DFT (r2SCAN) predicts that Cl-doped Σ9 (221)[1-10] symmetric tilt grain boundary of fcc Rh (X_Rh substitutional at the GB, distance to GB plane 1.1 Å, one X atom per 0.87 nm²) (remark: this method missed its lab check) has a segregation energy from substitutional solution in bulk rhodium (negative when the solute is bound) of -0.99 eV.